compound	functional	result
cubic CaO (100)/monoclinic Ta2O5 (100) heterojunction	r2SCAN+rVV10 with HSE06 band edges	valence band offset (CaO relative to Ta2O5) 1.06 eV; conduction band offset (CaO relative to Ta2O5) 1.68 eV
rhombohedral Sb2Te3 (0001)/chalcopyrite AgGaTe2 (110) heterojunction, lattice match 2	r2SCAN+rVV10 with HSE06 band edges	valence band offset (Sb2Te3 relative to AgGaTe2) 0.467 eV; conduction band offset (Sb2Te3 relative to AgGaTe2) -0.380 eV